Calculated properties

[GGA-PBEsol] CaZrIr2 in P4/mmm, -4.5% biaxial strain in the (001) plane, other dimensions held (remark: without LO-TO splitting): top zone-centre optical mode = 286 cm^-1
[optB88-vdW] 1T-SnSe₂ in P3̄m1, +3% [112̄0]/[11̄00] shear strain (remark: without LO-TO splitting): top zone-centre optical mode = 226 cm^-1
[rVV10] TiSn3Se8 in P2/m (remark: without LO-TO splitting): top zone-centre optical mode = 242 cm^-1
[r²SCAN] Sr₂OsO₆ in P3̄: lattice parameter a = 5.478 Å, lattice parameter c = 4.380 Å, ρ = 6.731 g/cm³, average nearest-neighbour interatomic distance = 2.022 Å
[r²SCAN] MgCdZn₃Se₅ in R3m: mean atomic volume = 24.6 Å³/atom
[GGA-PBEsol] Ba2ZnWO6 in Fm-3m: ε_s = 33.0 [experiment: static permittivity 28.1 (ceramic, at 8 GHz, sintered at 1340 C)]
[DD-r2SCANH] Tl₂Se₅ in I4/m: calculated min. direct gap = 1.495 eV
[PET-OMat-S (machine-learned potential)] NbVFe in Imma, (010) in-plane biaxial strain of -2.4%: mean atomic volume = 13.7 Å³/atom